Computed values

Formula & Symmetry & Case & Method & Volume [Å3/atom] \\
\hline
PNSe & R3m & no spin & r2SCAN+rVV10 & 19.9 \\